compound	space group	system	theory	remark	result
Si(100)-(2×1):Cl with Cl–Si–Si–Cl dimers	-	surface Si atom (bonded to 3 Si, and to C of the adsorbate; 1.8 Å below the adsorbate-free surface's top heavy atom) beside reacted 3-hexyne (turned into C6H10Cl (with Cl from the slab, on Si)), adsorbate coverage of 0.85 per nm²	r²SCAN ΔSCF on r²SCAN+rVV10 geometries	other products may be lower	Si 2p3/2 BE (vs. E_vac of the adsorbate-free surface, one-point calibration to experiment) 105.21 eV; silicon 2p3/2 core-electron binding energy shift (ΔCEBE) from the same level in the substrate 0.29 eV; initial-state part of BE(Si 2p3/2) − BE(substrate Si 2p3/2) 0.11 eV; core-hole screening contribution to the Si 2p3/2 BE shift relative to the substrate signal 0.18 eV
InGaZnO4 (amorphous)	-	O atom (bonded to 2 In and 1 Ga; to 2 In, 1 Ga and 1 Zn without the defect; 2.73 Å from the defect) at an O vacancy (charge +2; the missing O was bonded to 2 In, 1 Ga and 1 Zn; nearest metals In at 2.3 Å, Zn at 2.4 Å, In at 2.5 Å, Ga at 2.8 Å and Zn at 3.3 Å)	LAK on r²SCAN geometries	such values missed their lab check; a learned potential made the glass	¹⁷O quadrupolar coupling constant C_Q 2.70 MHz
Mn substituting for Al at the (101)[010] symmetric tilt grain boundary in θ-CuAl2	-	4.34 solute atoms per nm²	LDA + Landauer transport	the same calculation in r2SCAN missed its lab check on pure metals' clean boundaries; a lower structure of the clean boundary exists; what a magnetic solute adds depends strongly on the functional; may not be converged	spin-up resistance-area product 1.59 fΩ m²; specific resistance of the spin-down channel 2.25 fΩ m²
alpha-quartz SiO2	P3221, #154	interstitial N atom, spin-polarized, total moment 0 μB at charge state -1 and 1 μB at charge state -2, not the lowest-energy structure but a metastable one at charge state -1	HSE06	a lower electronic state was found; one charge is never the lowest (negative U); one vibration describes it poorly; from an extrapolated curve; such values missed their lab check	S_HR in charge state -2, from the geometry of charge state -1 130